crystal	case	theory	remark	result
amorphous Ga-Zn oxide (Ga:Zn = 5:1)	O atom (neighbours Ga at 1.81 Å (which has 4 O), Ga at 1.87 Å (3 O), Ga at 2.12 Å (5 O); 3.41 Å from the defect) at an O vacancy holding one H (charge 0; as H on metal; the missing O was bonded to 2 Ga and 2 Zn; nearest metals Zn at 1.8 Å, Ga at 1.9 Å, Ga at 2.0 Å, Zn at 2.2 Å and Ga at 3.3 Å)	r²SCAN	not checked against measurements; a learned potential made the glass; it may ionize in a larger cell; this form is never the stable one in HSE06	contact hyperfine parameter for O-17 -98.0 MHz; smallest-magnitude principal component of the oxygen-17 hyperfine interaction -89.0 MHz; principal ¹⁷O hyperfine coupling constant of intermediate magnitude -90.0 MHz; principal ¹⁷O HFCC (largest in magnitude) -114 MHz
CH3OH* + Cl* → CH3O* + HCl* over Mo(110) at an Cl precoverage of 5.3 per nm²	1.12 nm² cell	RPBE//rev-vdW-DF2	the layer rearranges into a higher form than its reference, and a lower one may exist	energy barrier measured from the isolated adsorbed reactants 0.98 eV